DFT results

## wurtzite GaN (space group P63mc), interstitial Ga, charge +2, spin 1/2, about C3v symmetry, nucleus: Ga with 3 N at 1.94 to 1.95 Å and 6 Ga at 2.43 to 2.51 Å, part of the defect and with the most spin
HSE06 hybrid DFT results
remark: the isotropic part lacks core polarization
⁶⁹Ga principal hyperfine coupling constant (smallest in magnitude): 3892 MHz
middle principal value of A(⁶⁹Ga) by magnitude: 3892 MHz
⁶⁹Ga A-tensor eigenvalue of largest magnitude: 4126 MHz

## ZnGaInO<sub>4</sub> (space group P2/m), Zn<sub>Ga</sub>-H<sub>i</sub>, Ga and Zn ordered in rows, charge +1, spin 1/2, about C1 symmetry, nucleus: Ga with 5 O at 1.85 to 2.14 Å, 1.94 Å from the atom with the most spin
HSE06 hybrid DFT results
remark: the isotropic part lacks core polarization
⁶⁹Ga principal hyperfine coupling constant (smallest in magnitude): -65.7 MHz
middle principal value of A(⁶⁹Ga) by magnitude: -67.7 MHz
⁶⁹Ga A-tensor eigenvalue of largest magnitude: -69.6 MHz

## β-Ga<sub>2</sub>O<sub>3</sub>, Va<sub>Ga</sub>, charge -1, spin 1, on the Ga site with 4 O at a mean 1.84 Å, about C2h symmetry, nucleus: Ga with 4 O at 1.82 to 1.88 Å, 3.24 Å from the atom with the most spin, mean of 4 alike
HSE06 hybrid DFT results
remark: the isotropic part lacks core polarization
⁶⁹Ga principal hyperfine coupling constant (smallest in magnitude): -1.13 MHz
middle principal value of A(⁶⁹Ga) by magnitude: -1.70 MHz
⁶⁹Ga A-tensor eigenvalue of largest magnitude: -1.77 MHz

## cubic GaAs, Va<sub>Ga</sub>, charge -1, spin 1, about C3v symmetry, nucleus: Ga with 4 As at 2.44 to 2.47 Å, 2.44 Å from the atom with the most spin, mean of 3 alike
HSE06 hybrid DFT results
remark: probably depends on the cell's size; the isotropic part lacks core polarization
⁶⁹Ga principal hyperfine coupling constant (smallest in magnitude): -19.0 MHz
middle principal value of A(⁶⁹Ga) by magnitude: -22.4 MHz
⁶⁹Ga A-tensor eigenvalue of largest magnitude: -23.7 MHz